Compound	Case	Method	Remark	Result
CNH2 on Al-terminated Ni2Al3(10-11)	-	rev-vdW-DF2	-	net Bader charge on the adsorbate -2.31 e; work function change on adsorption (one adsorbate per 1.21 nm²) -0.45 eV; highest harmonic wavenumber of the adsorbate 3379 cm-1
H adatom on H-precovered (7.2 per nm²), Si-terminated tetragonal WSi2(112)	1.24 nm² cell	rev-vdW-DF2	the layer rearranges into a higher form than its reference, and a lower one may exist	net Bader charge on the adsorbate -0.63 e; work function change on adsorption -0.04 eV; highest harmonic wavenumber of the adsorbate 2061 cm-1
Si2H6* on Co–Si-terminated CoSi(100) with 1.9 preadsorbed Cp groups per nm²	1.56 nm² cell	rev-vdW-DF2	it may split as it lands	net Bader charge on the adsorbate -0.13 e; work function change on adsorption 0.08 eV; highest harmonic wavenumber of the adsorbate 2118 cm-1
NH2 adsorbed on fluorinated monoclinic ZrO2(001), with 7.5 bridging F per nm²	coverage 0.93 per nm², intact	r2SCAN+rVV10	-	net Bader charge on the adsorbate 0.06 e; vacuum level shift on adsorption -0.68 eV; magnitude of the adsorbate's Hirshfeld spin moment 0.92 μB
NH3 adsorbed on Ru(0001) precovered with 6.9 Cl per nm²	1.02 nm² cell	rev-vdW-DF2	-	net Bader charge on the adsorbate 0.18 e; work function change on adsorption -0.16 eV; highest harmonic wavenumber of the adsorbate 3288 cm-1
Rh(MeCp) adsorbed on Rh(211) precovered with 5.6 O per nm²	1.07 nm² cell	rev-vdW-DF2	the search may have missed a lower arrangement of the layer	net Bader charge on the adsorbate 0.44 e; work function change on adsorption -1.17 eV; highest harmonic wavenumber of the adsorbate 3159 cm-1
atomic Cl adsorbate on Si-terminated CoSi2(111) with a preadsorbed Cl density of 9.0 per nm²	1.12 nm² cell	rev-vdW-DF2	the surface itself rearranges; the layer rearranges into a higher form than its reference, and a lower one may exist; may include a further rebuilding of the surface	net Bader charge on the adsorbate -0.69 e; work function change on adsorption -0.15 eV; highest harmonic wavenumber of the adsorbate 328 cm-1
N2O adsorbed on Ir(111) precovered with 1.9 (EtCp) per nm²	1.61 nm² cell	rev-vdW-DF2	-	net Bader charge on the adsorbate -0.82 e; work function change on adsorption 0.37 eV; highest harmonic wavenumber of the adsorbate 1502 cm-1
Hf(N(CH3)2)2Cp adsorbed on Hf/N-terminated HfN(100)	-	rev-vdW-DF2	-	net Bader charge on the adsorbate -0.42 e; work function change on adsorption (one adsorbate per 1.54 nm²) -0.16 eV; highest harmonic wavenumber of the adsorbate 3149 cm-1
SiCl3 on Si-terminated NiSi2(111) with 13.0 preadsorbed Si atoms per nm²	1.15 nm² cell	rev-vdW-DF2	the surface itself rearranges	net Bader charge on the adsorbate -0.28 e; work function change on adsorption 0.22 eV; highest harmonic wavenumber of the adsorbate 549 cm-1
RuH(PF3)4 adsorbate on the Al/Ru-terminated RuAl(110) facet	-	rev-vdW-DF2	-	net Bader charge on the adsorbate -1.29 e; work function change on adsorption (one adsorbate per 1.77 nm²) 0.52 eV; highest harmonic wavenumber of the adsorbate 1061 cm-1
atomic oxygen adsorbed on the Mo(110) surface with 1.7 preadsorbed acetylacetonate ligands per nm²	1.75 nm² cell, acac: acetylacetonate	rev-vdW-DF2	the search may have missed a lower arrangement of the layer	net Bader charge on the adsorbate -1.10 e; work function change on adsorption -0.07 eV; highest harmonic wavenumber of the adsorbate 483 cm-1
adsorbed Ni(PF3)4 on NiAl(110) (mixed Al/Ni termination, CH3 precoverage 7.3 nm⁻²)	1.64 nm² cell	rev-vdW-DF2	-	net Bader charge on the adsorbate -0.06 e; work function change on adsorption -0.05 eV; highest harmonic wavenumber of the adsorbate 897 cm-1
Mo(CO)6 on hydroxyl-covered β-Ga2O3(010), terminal OH density 5.8 nm⁻², bridging OH density 5.8 nm⁻²	coverage 0.73 per nm², intact	r2SCAN+rVV10	-	net Bader charge on the adsorbate -0.01 e; vacuum level shift on adsorption 0.01 eV
W(CO)6 adsorbed on W(110), with half a layer of O in threefold hollows (2×1)	coverage 0.88 per nm², intact	r2SCAN+rVV10	at best metastable, as a reacted form is lower in r2SCAN+rVV10	net Bader charge on the adsorbate -1.40 e; work function change on adsorption 0.22 eV
trimethylindium molecule adsorbed on the bare (100) surface of TaC	coverage 0.78 per nm², intact	r2SCAN+rVV10	-	net Bader charge on the adsorbate -0.12 e; work function change on adsorption -0.11 eV